| Formula | System | Method | Remark | Log10 of the net rate per site in s⁻¹, ignoring competing reactions (150 °C) | Log10 of the net rate per site in s⁻¹, ignoring competing reactions (250 °C) | Log10 of the net rate per site in s⁻¹, ignoring competing reactions (350 °C) |
|---|---|---|---|---|---|---|
| clean (111) surface of copper | reaction Ru(tmm)(CO)3 → Ru(tmm)(CO)2* + CO* (Ru(tmm)(CO)3 = tricarbonyl(trimethylenemethane)ruthenium) at a full inhibitor layer of aniline (bound by aniline → C6H6N* + ½ H2; 5.4 per nm²), less one molecule per cell,, 1.48 nm² slab cell, gas phase at 10 Pa | transition-state theory on optB88-vdW//r²SCAN+rVV10 | not checked against measurements; a surface atom is drawn up, over an unknown barrier; from a constrained structure, not a true saddle; the final products' energy is unknown; with estimated vibrations | -30.1 | -24.5 | -20.7 |
| clean (110) surface of tungsten | reaction Mo(CO)6 → Mo(CO)5* + CO* at a full inhibitor layer of (dimethylamino)dimethyl(octyl)silane (bound by SiMe2(nOct)(NMe2) → SiC11H26N* + CH3*; 1.3 per nm²), 1.48 nm² slab cell, gas phase at 10 Pa | transition-state theory on optB88-vdW//r²SCAN+rVV10 | not checked against measurements; from a constrained structure, not a true saddle; the inhibitors move aside, over an unknown barrier; the rate leaves out the wait in a deeper state, so may be far too fast; the top may be a constrained point on the way into the layer; with estimated vibrations | -0.2 | -0.3 | -0.3 |